hybrid DFT (HSE06) predicts that CsLiGeF6 (P312) (-1.5% biaxial strain in the (0001) plane) has a lowest Γ-point phonon frequency excluding acoustic modes (imaginary reported as negative) of 48.91 cm⁻¹. DFT (r2SCAN) gives Bi2EuO4I (P4/mmm) a calculated band gap of 0.45 eV. AM05 gives Sc2SeS (R-3m) an enthalpy of formation of -1.78 eV atom⁻¹. PBEsol0 gives ordered BeCd0.25Zn0.75Te2 (P3m1) a calculated band gap of 2.72 eV. DFT (r2SCAN) gives ZrIn2MgN4 (I-42m) an atomic volume of 14.9 A^3/atom. DFT (PBEsol) gives In4TlI4Br (Immm) a density of 5.393 g/cc, a mean nearest-neighbour distance of 3.345 Å, a lattice constant a of 4.791 Å, a unit-cell edge length b of 6.760 Å, a c lattice constant of 23.79 Å and a mean separation ⟨d⟩ between iodine and its 6 closest neighbors of 3.402 Å. DFT (r2SCAN) gives GaPS2Se2 (P1) a lowest Γ-point phonon frequency excluding acoustic modes (imaginary reported as negative) of 72.46 cm⁻¹, an orientationally averaged electronic relative permittivity εr,∞ of 5.771 and a n_avg (long-wavelength limit, mean over directions) of 2.402. DFT (r2SCAN) predicts that Ir3Hf (Pm-3m) (applied [001]–[110] shear of +2.25%) has a density of states within about 0.2 eV of the Fermi energy of 0.665 states/eV per atom, a Fermi-surface average of vF of 5.058 10⁵ m/s, an energy difference ΔE with respect to the unstrained lattice of 5.421 meV per atom and a shearing stress of 5.014 GPa. r2SCAN+D3(BJ)-ATM predicts that MoK2OF5 (I4mm) (remark: doubtful) has a CBM effective mass of 6.29 m_e. mBJ predicts that CsOsF6 (cesium hexafluoroosmate(V)) (R-3m) (at the lattice parameters of FrOsF6) has a largest atomic spin magnetic moment of 2.604 μ_B. SevenNet-l3i5 (machine-learned potential) gives ordered ZrAgAl0.5Ga0.5 (P-6m2) a highest Gamma-point phonon wavenumber of the calculated cell of 286.6 cm⁻¹. DD-r2SCANH gives w-boron nitride (P6_3mc) (-2.4% [11-20] uniaxial strain) a calculated band gap of 7.16 eV. When unstrained BN (hexagonal, P63/mmc) is measured, the band gap is 6.4 eV (approximate). DFT (PBEsol) gives TaYGe (P4/nmm) a lowest Γ-point phonon frequency excluding acoustic modes (imaginary reported as negative) of 112.5 cm⁻¹, a basal-plane resistivity due to electron-phonon scattering at 300 K of 52.17 μΩ cm, a phonon contribution to the c-axis resistivity at 300 K of 83.62 μΩ cm, an EPC constant λ of 0.561 and a 300 K electron mean free path of 3.064 nm. MACE-MPA-0 (machine-learned potential) predicts that Co3TaS4 (P-43m) (remark: not the ground state) has an enthalpy of formation of -0.49 eV atom⁻¹. DFT (r2SCAN) gives α-GeTe (R3m) a lowest Γ-point phonon frequency excluding acoustic modes (imaginary reported as negative) of 106.2 cm⁻¹. hybrid DFT (HSE06) gives Mg2Nb2O7 (C2/m) a calculated minimum direct band gap of 5.109 eV. hybrid DFT (HSE06) predicts that Ni5Mo (Cmmm) has an atomic volume of 11.2 A^3/atom. DFT (r2SCAN) predicts that ordered GaP0.25As0.25Sb0.5 (P-4m2) (at the lattice parameters of In4PAsSb2) has a mean nearest-neighbour distance of 2.690 Å and an average Ga-site bond length (4 nearest neighbors) of 2.724 Å. DFT (r2SCAN) predicts that Co3TaTi4 (P4/mmm) has a lattice constant a of 2.996 Å, a c lattice constant of 12.49 Å, a density of 8.134 g/cc, a mean nearest-neighbour distance of 2.595 Å, a distance from titanium to the closest atom in its first coordination shell of 2.537 Å and a longest Ti bond length in the first coordination shell of 2.996 Å. DFT (PBEsol) gives Li2O (Fm-3m) (+2.4% biaxial strain in the (110) plane, other dimensions held) an energy difference ΔE with respect to the unstrained lattice of 5.704 meV per atom and an average in-plane normal stress (+ tensile, − compressive) of 4.503 GPa. hybrid DFT (HSE06) predicts that Mg2CdZnSeS3 (Pm) has an atomic volume of 23.5 A^3/atom. DFT (r2SCAN) gives NiPdGe (P4/nmm) a density of states within about 0.2 eV of the Fermi energy of 0.153 states/eV per atom. DFT (PBEsol) gives Y4PSb3 (Cmmm) a calculated band gap of 0.00 eV. MACE-MPA-0 (machine-learned potential) predicts that Ru5Ti (Cmmm) (remark: without LO-TO splitting) has a top zone-centre optical mode of 192 cm⁻¹. hybrid DFT (HSE06) gives YRuO3 (Pnma) (+1.6% biaxial strain in the (010) plane) a magnetic moment per atom of 0.20 μ_B/atom. r2SCAN+D3(BJ) predicts that ZnSe (P6222) has a highest Gamma-point phonon wavenumber of the calculated cell of 236.7 cm⁻¹. hybrid DFT (HSE06) predicts that HfSe (P6_3/mmc) has a calculated band gap of 0.00 eV. PET-OMat-S (machine-learned potential) predicts that InRh4TiMg2 (P4/mmm) (remark: without LO-TO splitting) has a top zone-centre optical mode of 324 cm⁻¹. r2SCAN+D3(BJ) predicts that AgCN (P6mm) (remark: doubtful: it relaxed to a cell whose proportions differ from the given one's by over 8%) has a calculated band gap of 1.68 eV. CHGNet 0.3.0 (machine-learned potential) predicts that WCs3O3F3 (R3) has an elastic stiffness constant C11 of 26.63 GPa, an elastic stiffness constant C12 of 27.92 GPa, an elastic stiffness constant C13 of 18.55 GPa, an elastic stiffness constant C33 of 24.56 GPa and an elastic stiffness constant C44 of 3.25 GPa. DFT (PBEsol) predicts that In5YO9 (Cm) (remark: doubtful) has a static relative permittivity of 21.3. optB86b-vdW predicts that Ge3S2SeTe3 (R3) has a density of states within about 0.2 eV of the Fermi energy of 0.485 states/eV per atom.